{"compound": "MgZnSe2", "space_group": "R3m", "system": "(11-20) surface", "method": "r2SCAN", "ionization potential (IP) [eV]": 6.16}
{"compound": "Al₄AsP₃(113) surface", "space_group": "Amm2, orthorhombic", "method": "r2SCAN+rVV10", "remark": "may be polar", "specific surface energy [J/m²]": 1.41}